{"formula": "bare TiN(100) slab", "case": "reaction [C4H9S]* + Y(MeCp)3 → MeCp* + [C4H9S]Y(MeCp)2 (Y(MeCp)3 = tris(methylcyclopentadienyl)yttrium) at a full inhibitor layer of butanethiol (bound by BuSH → C4H9S* + ½ H2; 5.6 per nm²), less one molecule per cell,, 1.78 nm² of surface per supercell", "xc": "r2SCAN+rVV10", "remark": "not checked against measurements; from a constrained structure, not a true saddle; its electronic state is in doubt; the reference layer relaxed to a lower form", "energy barrier with respect to the adsorbed state [eV]": 4.34}
{"formula": "amorphous HfO2 with an OH density of 6.7 nm⁻², functionalized through Mo(cht)(CO)3 → Mo(cht)(CO)2* + CO, cht = cycloheptatriene", "case": "reaction Mo(cht)(CO)2* + H2 → Mo(cht)(CO)2(H2) (which leaves the surface), in-plane cell area 1.19 nm², pressure of the gas 10 Pa", "xc": "transition-state theory on r2SCAN+rVV10", "remark": "not checked against measurements; a higher saddle may lie on the way; one patch of a glass that a learned potential made; the precursor's own reaction is doubtful; the reference surface relaxed to a lower form; the surface rearranged as it relaxed", "Ea(from adsorbed state, 250 °C) in the Arrhenius rate law [eV]": 0.81, "log10(ν / s⁻¹) of the reaction out of the adsorbed state at 250 °C": 11.7, "log10 of the rate constant from the adsorbed state in s⁻¹ at 250 °C": 3.9, "log10 of the reverse rate constant in s⁻¹ at 250 °C": 7.7, "log10 of the reaction probability at 250 °C": -9.3}
{"formula": "amorphous SiO2 with 4.1 OH per nm²", "case": "reaction O-[C3H9Si]* + Mo(MeCp)(CO)2(NO) → O-Mo(CO)2(NO)* + [C3H9Si]MeCp (Mo(MeCp)(CO)2(NO) = dicarbonyl(methylcyclopentadienyl)(nitrosyl)molybdenum) at a full inhibitor layer of (dimethylamino)trimethylsilane (bound by SiMe3(NMe2) + H* → SiC3H9* + C2H7N; 2.8 per nm²), less one molecule per cell,, 1.45 nm² cell, gas at 10 Pa", "xc": "transition-state theory on optB88-vdW//r2SCAN+rVV10", "remark": "not checked against measurements; a higher saddle may lie on the way; an unconfirmed saddle; one patch of a glass that a learned potential made; the slab has a lower form; with estimated vibrations", "log10 of the net rate per site in s⁻¹ at 150 °C, for this reaction in the absence of competing ones": -34.8, "log10 of the net rate per site in s⁻¹ at 250 °C, for this reaction in the absence of competing ones": -28.4, "log10 of the net rate per site in s⁻¹ at 350 °C, for this reaction in the absence of competing ones": -24.0}
{"formula": "clean (0001) facet of Ru", "case": "reaction MoO2Cl2 → MoOCl2* + O* at a full inhibitor layer of butylphosphonic acid (bound by BuPO3H2 → PC4H10O3* + ½ H2; 5.7 per nm²), in-plane cell area 1.57 nm², pressure of the gas 10 Pa", "xc": "transition-state theory on r2SCAN+rVV10", "remark": "not checked against measurements; a higher saddle may lie on the way; an inhibitor lifts off the surface, over an unknown barrier; from a constrained structure, not a true saddle; includes a rearrangement of the surface; other bonds change too; the adsorbed precursor is ionized, so this holds only at about one per cell; the inhibitors move aside, over an unknown barrier; the reference layer relaxed to a lower form; the top may be a constrained point on the way into the layer; with estimated vibrations", "log10 of the rate constant from the adsorbed state in s⁻¹ at 400 °C": -6.7}
{"formula": "clean (110) facet of W", "case": "tris(tert-butoxy)(hydroxy)silane adsorbed on a full inhibitor layer of butanethiol (bound by BuSH → C4H9S* + ½ H2; 6.1 per nm²), in-plane cell area 1.48 nm², pressure of the gas 10 Pa", "xc": "transition-state theory on r2SCAN+rVV10", "remark": "not checked against measurements; with estimated vibrations", "log10 of the fractional coverage of physisorbed or chemisorbed intact molecules in equilibrium with the gas at 250 °C, not counting reactions": -10.5}
{"formula": "clean (111) facet of Cu", "case": "reaction [C6H6N]* + RuCpEt(CO)2 → Et* + [C6H6N]Ru(C5H5)(CO)2 (RuCpEt(CO)2 = dicarbonyl(cyclopentadienyl)(ethyl)ruthenium) at a full inhibitor layer of aniline (bound by aniline → C6H6N* + ½ H2; 5.4 per nm²), less one molecule per cell,, in-plane cell area 1.48 nm², pressure of the gas 10 Pa", "xc": "transition-state theory on r2SCAN+rVV10", "remark": "not checked against measurements; a lower path may exist; a surface atom is drawn up, over an unknown barrier; from a constrained structure, not a true saddle; with estimated vibrations", "log10(ν / s⁻¹) of the reaction out of the adsorbed state at 250 °C": 12.2, "log10 of the rate constant from the adsorbed state in s⁻¹ at 250 °C": -30.2}